Calculated properties

Crystal	Space group	Theory	Remark	Result
HfZrBiP	P6₃mc	r²SCAN	metallic, and in good metals electrons carry most of the heat	Pugh ratio (K/G) 1.70; compressional wave velocity 4.61 km/s; transverse sound velocity 2.65 km/s; mean sound speed 2.94 km/s; Θ_D 314 K; κ_L,min 0.71 W m⁻¹ K⁻¹
La₂AlSi₂	Pbam	r²SCAN	-	mean Bader atomic volume of lanthanum 23.6 Å^3; mean Bader atomic volume of aluminum 24.5 Å^3; mean Bader atomic volume of silicon 24.6 Å^3
Sc₈PSe₃S₄	R-3m	r²SCAN	-	heat of formation -1.97 eV per atom
CaMn₂Bi₂	P-3m1	r2SCAN+rVV10	-	mean Bader atomic volume of calcium 15.4 Å^3; mean Bader atomic volume of manganese 17.9 Å^3; mean Bader atomic volume of bismuth 43.6 Å^3
La₃Pd₄Al₄	I-43m	r²SCAN	-	heat of formation -0.79 eV per atom
Ni₈Al₂Sb	C2/m	r²SCAN	-	L* value 80; a* (CIELAB colour) 0.00; CIELAB b* 10; chroma C* 10
FrTl₃Br₈	P-3m1	HSE06	-	theoretical band gap 2.30 eV
Mg2Pd3Zn6	P-1	r²SCAN	-	interband imaginary permittivity ε″ at 0.5 eV 82; interband imaginary permittivity ε″ at 0.75 eV 48; interband imaginary permittivity ε″ at 1 eV 34; interband imaginary permittivity ε″ at 1.25 eV 27; interband imaginary permittivity ε″ at 1.5 eV 21; interband imaginary permittivity ε″ at 2 eV 14
MgPdGa	Pnma	r²SCAN	-	electric field gradient V_zz at Mg -0.90 ×10²¹ V/m²; (V_xx − V_yy)/V_zz at the Mg site 0.64; absolute value of eQV_zz/h at the magnesium nucleus 4.31 MHz; highest pure quadrupole resonance frequency of magnesium 1.21 MHz; electric field gradient V_zz at Pd 2.89 ×10²¹ V/m²; (V_xx − V_yy)/V_zz at the Pd site 0.63
Y(CN2)F	Cmcm	r²SCAN	-	Y 4d electron count per atom (filled states) 1.1; Y 4d-band center vs. VBM (occupied states) -4.28 eV; C 2p electron count per atom (filled states) 1.9; C 2p-band center vs. VBM (occupied states) -5.09 eV; N 2p electron count per atom (filled states) 3.9; N 2p-band center vs. VBM (occupied states) -3.45 eV
La₂Mg₄NiRu	Amm2	r²SCAN	-	C44 6.1 GPa; C55 32.9 GPa; C66 52.1 GPa
NaCuP₂O₇	Cc	r²SCAN	-	atomic volume 13.4 Å³ per atom
Hg₂Te₂Cl	P-1	r2SCAN+rVV10	-	average QTAIM charge of Hg 0.29 e; average QTAIM charge of Te 0.03 e; average QTAIM charge of Cl -0.63 e
Rh₂MnPb	Fm-3m	r²SCAN	-	rhodium 4d density of states at the Fermi energy per eV per rhodium atom 0.37; manganese 3d density of states at the Fermi energy per eV per manganese atom 0.10; lead 6s density of states at the Fermi energy per eV per lead atom 0.032; lead 6p density of states at the Fermi energy per eV per lead atom 0.25
Tl₂CuGeBr₅	Cmc2₁	r2SCAN+rVV10	-	mean Bader atomic volume of thallium 29.6 Å^3; mean Bader atomic volume of copper 15.4 Å^3; mean Bader atomic volume of germanium 18.3 Å^3; mean Bader atomic volume of bromine 33.4 Å^3
MgNi₂Pt₉	P4/mmm	r²SCAN	-	Ni 3d electron count per atom (filled states) 8.7; Ni 3d-band center vs. E_F (occupied states) -1.92 eV; Pt 5d electron count per atom (filled states) 9.0; Pt 5d-band center vs. E_F (occupied states) -3.55 eV
BaLaAgTe₂S	Cmcm	r2SCAN+rVV10	-	bulk modulus K 45 GPa
Pd₂AuSn₂	P3m1	r²SCAN	-	electronic density of states N(E_F) with SO coupling 0.34 per eV per atom
Y2Ir3Pd2B4	Fmmm	r²SCAN	-	B 2p electron count per atom (filled states) 2.5; B 2p-band center vs. E_F (occupied states) -4.77 eV
Tl4GeS4	Cc	r2SCAN+rVV10	-	S 3p electron count per atom (filled states) 4.6; S 3p-band center vs. VBM (occupied states) -2.13 eV
LaAc₄N₅	I4	HSE06	-	theoretical smallest valence-to-conduction band separation at the same k-point 1.09 eV; theoretical band gap with SOC 0.71 eV; theoretical SOC-corrected minimum direct gap 0.83 eV
BaZnTiF7	P21/c	r2SCAN+U	-	separation of the two highest valence bands in the VBM spin channel 0.00 eV
Sr₂Au₄In₃Ga	P-4m2	r²SCAN	-	unscreened free-electron (Drude) plasma energy 5.01 eV; minimum Drude plasma frequency over polarization directions 3.38 eV; lowest-energy plasmon 10.78 eV; plasmonic quality factor −ε_1/ε_2 at 633 nm 1.0; solar absorptivity of the opaque material 29 %; visible light transmittance of a 10 nm film 31 %
Sc₄Mg₅Zr	P4/mmm	r²SCAN	-	heat of formation -0.01 eV per atom
BaOsGa3	Pm-3m	r²SCAN	-	ratio of absorption cross-section to particle volume for a small sphere suspended in water at wavelengths of 400 to 700 nm 7.6 μm²/μm³; ratio of absorption cross-section to particle volume for a small sphere suspended in water at wavelengths of 700 to 1350 nm 5.2 μm²/μm³
RaN	C2/m	r2SCAN+rVV10	-	smallest nitrogen–nitrogen separation d_min 1.23 Å; NN Ra–N separation 2.72 Å
BaCaLa2Se4	P2/m	r2SCAN+rVV10	-	average imaginary part of the interband relative permittivity (800–2500 nm) 3.2
Sn4AsTe7	P-3m1	r2SCAN+rVV10	-	tin 5s density of states at the Fermi energy per eV per tin atom 0.22; tin 5p density of states at the Fermi energy per eV per tin atom 0.12; arsenic 4s density of states at the Fermi energy per eV per arsenic atom 0.055; arsenic 4p density of states at the Fermi energy per eV per arsenic atom 0.22; tellurium 5s density of states at the Fermi energy per eV per tellurium atom 0.012; tellurium 5p density of states at the Fermi energy per eV per tellurium atom 0.40
C₁₂H₂₁N₂NaS	P-1	r2SCAN+rVV10	-	C45 -1.3 GPa; C46 -2.0 GPa; C56 -0.1 GPa
MnRhSn₄	I422	r²SCAN	-	average QTAIM charge of Mn 0.37 e; average QTAIM charge of Rh -0.88 e; average QTAIM charge of Sn 0.13 e
FrMnHP3O10	C2	r2SCAN+U	-	m*_DOS (electrons) 1.6 m_0; effective density of states at the conduction band edge at 300 K 5e+19 cm⁻³; energy separation to the next conduction band of the same spin 2.70 eV; hole effective mass m_p* 5.1 m_0; m_dh* 4.5 m_0; N_V (300 K) 2.4e+20 cm⁻³
TaNi₃Pd₂	Cmmm	r²SCAN	-	wavelength of the dip in reflectivity 580 nm; reflectance at the dip minimum 59 %